First-principles data

[r2SCAN] Al-Hf compound Al₃Hf (space group I4/mmm), free-standing 3.05 nm thick (112) film, Al3Ti-type (D0₂₂), 13 atomic layers, at 300 K, current direction [11̄0] (remark: not checked against measurements): width-normalized ballistic conductance at ΔEF = -0.2 eV = 12.4 G₀/nm, width-normalized ballistic conductance at ΔEF = -0.1 eV = 11.7 G₀/nm, width-normalized ballistic conductance at ΔEF = +0.1 eV = 11.9 G₀/nm, width-normalized ballistic conductance at ΔEF = +0.2 eV = 10.6 G₀/nm
[HSE06] substitutional Co on the Hf site in freestanding 1T-HfSe₂ monolayer (remark: depends on the cell's size; a hybrid suits the metal reservoir poorly; a lower bound, as the guest's own compounds aren't counted; not checked against measurements): neutral-state formation energy at Hf-rich chemical potentials, with hexagonal close-packed cobalt as the Co source = 4.80 eV, neutral-state formation energy at Se-rich chemical potentials, with hexagonal close-packed cobalt as the Co source = 0.15 eV